Computed values

- (101)-oriented α-cristobalite SiO₂ with a single-silanol surface concentration of 4.9 × 10¹⁴ cm⁻², O atom (in a molecule with no bond to the surface; bonded to C; accepting 2 H bonds from O) of intact adsorbed HCOOH, coverage 0.61 per nm²: r2SCAN on r2SCAN+rVV10 geometries initial-state Bader charge of O (no core hole) -1.23 e, Bader charge on core-ionised O, counting the hole's positive charge -0.68 e, adsorbate Bader electron gain in the core-hole state (overstates charge transfer) 0.10
- *CH₃C(CH)CH₃ → *CH₃C(C)CH₃ + *H over Ru(0001): r2SCAN+rVV10//rev-vdW-DF2 (remark: the same calculation in rev-vdW-DF2 missed its lab check) activation energy from the adsorbed reactant 0.11 eV
- amorphous InGaZnO4 of low density (5.24 g/cm³), Zn atom (bonded to 4 O; 3.96 Å from the defect) at an O vacancy holding one H (charge +1; as H on metal; the missing O was bonded to 2 In and 1 Ga; nearest metals In at 2.0 Å, Ga at 2.0 Å, In at 2.1 Å, Ga at 3.0 Å and In at 3.5 Å): r2SCAN meta-GGA (remark: not checked against measurements; a learned potential made the glass; without the cell's charged background, about 0.2 eV higher per unit of positive charge; with the core hole its sign may differ) initial-state Zn 1s binding energy relative to the average for zinc in the defect-free film -0.21 eV, Zn 1s binding energy shift in the initial-state approximation, relative to the same atom without the defect -0.21 eV
- a-HfO₂ (6.7 OH/nm²), surface Hf atom (bonded to 7 O; 2.5 Å below the adsorbate-free surface's top heavy atom) beside reacted HCl (split into Cl (on Hf) and H (on O)), coverage 0.84 per nm²: r2SCAN+rVV10 (remark: one small patch, and a learned potential made the glass; other products may be lower) smallest bond length d(Hf–O) 2.00 Å, largest bond length d(Hf–O) 2.48 Å
- otherwise H-covered Si(001)-2×1, reaction SiHCl3(g) → SiHCl2* + Cl* (dissociative adsorption) at neighbouring atoms of two dimers in one row (bare Si and bare Si), 2.36 nm² cell: RPBE//r2SCAN+rVV10 (remark: not checked against measurements) ΔE_ads before reaction (negative if bound) 0.24 eV, reaction energy from separated reactants to product -1.81 eV